Computed values

Task: estimate the PBE result for a freestanding sheet of TaVNb2S8 (under an in-plane biaxial strain of +1.2%).
Answer: E_vac − EF 5.44 eV

Q: What does r2SCAN give for a sheet of NbSe2 (+0.5% uniaxial strain in its plane, at right angles to a shortest lattice vector)?
A: The E_vac − EF is 5.68 eV.

Q: What does revPBE give for a freestanding sheet of TiSTe (εyy = +1.5%, other strain components zero, y in-plane and ⊥ shortest lattice vector)?
A: The E_vac − EF is 5.01 eV.

Q: What does r2SCAN give for a freestanding sheet of NbSnS4 (uniaxial ΔL/L0 = +1.5% along the in-plane direction orthogonal to a shortest lattice vector)?
A: The E_vac − EF is 5.73 eV.

Q: What does PBE give for a sheet of TiTe2?
A: The E_vac − EF is 4.86 eV.

Task: estimate the HSE06 result for a freestanding sheet of ordered NbS1.5Te0.5 (remark: doubtful: this k-mesh is coarse for a metal).
Answer: E_vac − EF 5.27 eV

Q: What does r2SCAN give for a freestanding sheet of Ti2Sn2ReSe10?
A: The E_vac − EF is 5.77 eV.

Q: What does MS2 give for a freestanding sheet of WSeTe (remark: doubtful)?
A: The E_vac − EF is 4.73 eV.

Q: What does r2SCAN give for a freestanding sheet of TiSSe (uniaxial ΔL/L0 = +1.2% along the in-plane direction orthogonal to a shortest lattice vector)?
A: The E_vac − EF is 5.59 eV.

Task: estimate the BLYP result for a freestanding sheet of HfMoS4.
Answer: E_vac − EF 5.89 eV

Task: estimate the WC result for a freestanding sheet of HfSeTe.
Answer: E_vac − EF 4.81 eV

Q: What does WC give for a freestanding sheet of ordered ZrPtS2Te1.5Se0.5?
A: The E_vac − EF is 4.61 eV.

Q: What does r2SCAN give for a freestanding sheet of Ga2SeTe2 (at the lattice parameters of Sc2SeTe2) (remark: doubtful)?
A: The E_vac − EF is 5.60 eV.

Task: estimate the PBEsol result for a freestanding sheet of V2NiS5.
Answer: E_vac − EF 5.74 eV

Q: What does LDA give for a sheet of Zr2TaNbS4Se4 (remark: doubtful)?
A: The E_vac − EF is 5.47 eV.

Task: estimate the PBE result for a freestanding sheet of HfTaSe4 (under an in-plane biaxial strain of +2%).
Answer: E_vac − EF 4.90 eV

Task: estimate the vdW-DF-cx result for a freestanding sheet of titanium diselenide (TiSe2).
Answer: E_vac − EF 5.50 eV

Task: estimate the PBEsol result for a freestanding sheet of iron oxychloride (FeOCl) (remark: not the ground state).
Answer: E_vac − EF 6.29 eV

Q: What does revPBE give for a freestanding sheet of GeSb2SeTe3 (under an in-plane biaxial strain of +3%) (remark: doubtful)?
A: The E_vac − EF is 5.21 eV.

Task: estimate the PBEsol+SOC result for a freestanding sheet of ReSSe (remark: doubtful).
Answer: E_vac − EF 4.28 eV

Q: What does LDA give for a freestanding sheet of HfVSe4 (under an in-plane biaxial strain of +2%)?
A: The E_vac − EF is 5.62 eV.

Task: estimate the PBEsol result for a freestanding sheet of ordered Sn0.5Si0.5S0.5Se1.5 (remark: doubtful).
Answer: E_vac − EF 5.49 eV

Q: What does PBEsol give for a freestanding sheet of TaMoSe3Te (under an in-plane biaxial strain of +2%) (remark: doubtful)?
A: The E_vac − EF is 5.47 eV.

Task: estimate the PBE result for a freestanding sheet of ordered Sn0.5Ge0.5Se2 (at the lattice parameters of SnGeS4).
Answer: E_vac − EF 5.13 eV

Q: What does LDA give for a freestanding sheet of HgGaSe2 (remark: doubtful)?
A: The E_vac − EF is 5.91 eV.

Task: estimate the PBEsol result for a freestanding sheet of cobalt(II) iodide (CoI2).
Answer: E_vac − EF 4.46 eV

Task: estimate the PBEsol result for a freestanding sheet of TaWS2Se2 (remark: doubtful).
Answer: E_vac − EF 5.75 eV

Q: What does PBEsol give for a sheet of FeVSe2Te2 (remark: doubtful)?
A: The E_vac − EF is 4.21 eV.

Q: What does LDA give for a sheet of TiSnS3Se (+3% biaxial strain in its plane)?
A: The E_vac − EF is 6.25 eV.

Q: What does r2SCAN give for a freestanding sheet of ZrSnSe4 (under an in-plane biaxial strain of -0.8%)?
A: The E_vac − EF is 5.95 eV.

Q: What does PBE give for a sheet of Sn4S5Te2Se (remark: doubtful)?
A: The E_vac − EF is 5.08 eV.

Q: What does r2SCAN give for a freestanding sheet of WReTe4?
A: The E_vac − EF is 4.43 eV.